Calculated properties

tetragonal AsGeIn2 (space group P-4m2)
functional: r2SCAN meta-GGA
shear modulus: 18 GPa
Young's modulus: 48 GPa

HgSnF6 (space group P-1)
functional: r2SCAN meta-GGA
shear modulus: 15 GPa
Young's modulus: 42 GPa

trigonal FeNiPt (space group P3112)
functional: r2SCAN meta-GGA
shear modulus: 77 GPa
Young's modulus: 206 GPa

rhombohedral Ag3Cd3Ga11Te20 (space group R3)
functional: r2SCAN+rVV10
shear modulus: 18 GPa
Young's modulus: 44 GPa

orthorhombic F6Mg2Sr (space group Pnma)
functional: r2SCAN meta-GGA
shear modulus: 43 GPa
Young's modulus: 111 GPa

rhombohedral Ba3Cu6Sb8Th3 (space group R3)
functional: r2SCAN+rVV10
shear modulus: 45 GPa
Young's modulus: 111 GPa

tetragonal Cu2LiO4V (space group I-42m)
functional: r2SCAN+U
shear modulus: 28 GPa
Young's modulus: 77 GPa

rhombohedral AlBe3CuO5 (space group R3m)
functional: r2SCAN meta-GGA
shear modulus: 122 GPa
Young's modulus: 306 GPa